DFT results

When the band of the O-Si stretch of SiH3 bonded to O (mixed with the Si-O stretch of O bonded to Hf and Si; symmetric Hf-O stretch of O bonded to Hf and Si; one mode per cell) at the reacting site after the step Hf-O-H* + SiH3(NiPr2) → Hf-O-SiH3* + HNiPr2 (earlier: HfCl4 binds at O-H and loses Cl as HCl, then H2O replaces the grafted group's Cl with OH, releasing HCl (three times)) on low-cristobalite SiO2(101) (single-silanol coverage: 4.9 nm⁻²) (cell area 1.6 nm²) is calculated with GGA-PBEsol (remark: the product may have lower forms), the mean length of the stretching bonds is 1.644 Å.
We ran GGA-PBEsol on the band of the Si-Si stretch of Si bonded to C, two Cl and Si (mixed with the symmetric Si-Cl stretch of Cl bonded to Si; motion of the slab's own bonds; one mode per cell) at the reacting site after the step Si-H* + Si(nPr)Cl3 → Si-Si(nPr)Cl2* + HCl on Si(100)-(2×1)-H phase with all dimers doubly occupied as H–Si–Si–H (cell area 1.2 nm²) (remark: the product may have lower forms) and found that its mean length of the stretching bonds is 2.347 Å.
We ran GGA-PBEsol on the band of the antisymmetric C-H stretch of CH2 bonded to C and S (mixed with the antisymmetric C-H stretch of CH3 bonded to C; one mode per cell) at the reacting site after the step EtSH → SEt* + H* (EtSH dissociates at a bond to H) on clean Cu(111) surface (cell area 0.9 nm²) (remark: the product may have lower forms) and found that its mean length of the stretching bonds is 1.104 Å.
When the band of the O-H stretch of weakly hydrogen-bonded OH bonded to two Zr (one mode per cell) at the reacting site after the step O-H* + HfCl4 → O-HfCl3* + HCl on hydroxylated (-111)-oriented monoclinic ZrO2 surface with 4.5 × 10¹⁴ bridging OH/cm² (cell area 1.3 nm²) is calculated with GGA-PBEsol (remark: the product may have lower forms), the mean length of the stretching bonds is 0.983 Å.
We ran GGA-PBEsol on the band of the Si-N stretch of NH2 bonded to Si (mixed with the bend of CH bonded to two C and Hf; motion of the slab's own bonds; one mode per cell) at the reacting site after the step N-H* + Hf(MeCp)2Me(OMe) → N-Hf(MeCp)2(OMe)* + CH4 on β-Si3N4(0001) with NH2 and NH coverages of 6.0 and 6.0 nm⁻² (cell area 1.5 nm²) (remark: the product may have lower forms) and found that its mean length of the stretching bonds is 1.734 Å.
When the band of the O-H stretch of OH bonded to three La (8 modes per cell) on hydroxylated hexagonal La2O3(0001), with 10.0 OH per nm² (1.2 nm² cell) is calculated with rev-vdW-DF2 (remark: one of several forms of this termination), the mean length of the stretching bonds is 0.972 Å.
We ran rev-vdW-DF2 on the band of the Hf-O stretch of OH bonded to Hf (one mode per cell) at the reacting site before the step O-H* + MoO2Cl2 → O-MoO2Cl* + HCl on (-111) facet of monoclinic HfO2 hydroxylated to 2.3 terminal and 2.3 bridging OH sites per nm² (cell area 1.3 nm²) and found that its mean length of the stretching bonds is 2.050 Å.
When the band of the Si-H stretch of SiH3 bonded to Si (the higher in wavenumber of 2 such; one mode per cell) at the reacting site after the step Si2H6(g) → Si2H5* + H* (at the two atoms of one dimer (bare Si and bare Si)) on clean Si0.25Ge0.75(001)-2×1 (2.5 nm² cell) is calculated with r2SCAN+rVV10 (remark: the product may have lower forms), the mean length of the stretching bonds is 1.484 Å and the Cartesian force constant between the bond's two atoms (along the bond) is 16.6 eV/Å².
When the band of the O-H stretch of OH bonded to Al (5 modes per cell) on hydroxylated α-Al2O3(1-102) with terminal and bridging OH densities of 4.1 and 4.1 nm⁻² (cell area 1.2 nm²) is calculated with r2SCAN+rVV10, the mean length of the stretching bonds is 0.958 Å and the Cartesian force constant between the bond's two atoms (along the bond) is 51.0 eV/Å².
When the band of the antisymmetric Mo-O stretch of O bonded to Mo (mixed with the twist of NH2 bonded to Al and Mo; one mode per cell) at the reacting site after the step N-H* + MoO2Cl2 → N-MoO2Cl* + HCl on AlN(10-10), with one NH2 on each top Al and one H on each top N (0.9 nm² cell) is calculated with GGA-PBEsol (remark: the product may have lower forms), the mean length of the stretching bonds is 1.733 Å.
When the band of the O-H stretch of OH bonded to Ge (the lower in wavenumber of 2 such; one mode per cell) at the reacting site after the step O-H* + HfCl4 → O-HfCl3* + HCl on Ge(100)-(2×1) with 0.5 ML OH and 0.5 ML H (one of each on every dimer, OH all on one side of the row) (cell area 1.3 nm²) is calculated with rev-vdW-DF2 (remark: the product may have lower forms), the mean length of the stretching bonds is 0.983 Å.
When the band of the Hf-Cl stretch of Cl bonded to Hf and Ru (2 modes per cell) at the reacting site after the step HfCl4 → HfCl3* + Cl* on bare Ru(0001) (1.0 nm² cell) is calculated with GGA-PBEsol (remark: the product may have lower forms), the mean length of the stretching bonds is 2.397 Å.